First-principles data

According to r2SCAN+rVV10, a Ru atom (bonded to 4 O) of intact adsorbed RuO4 on amorphous Al2O3 with 7.2 F per nm² (coverage 0.90 per nm²) (remark: one small patch, and a learned potential made the glass; the surface is metastable, as it has a lower form) has a shortest bond length Ru-O of 1.67 Å, a longest bond length Ru-O of 1.73 Å and a height above the adsorbate-free surface's top heavy atom of 1.1 Å.